Calculated properties

cesium nickel arsenide CsNiAs in Pnma / DFT (r2SCAN) / formation energy from the elements -0.45 eV atom⁻¹
thallium lanthanum selenide TlLaSe2 in P63/mmc / HSEsol / formation energy from the elements -1.58 eV atom⁻¹
potassium lanthanum sulfide KLaS4 in I-42d / DFT (r2SCAN) / formation energy from the elements -1.43 eV atom⁻¹
Pb2SnF6 in P3 / DFT (r2SCAN) / theoretical density 7.23 g/cc / cohesive energy per atom 4.03 eV atom⁻¹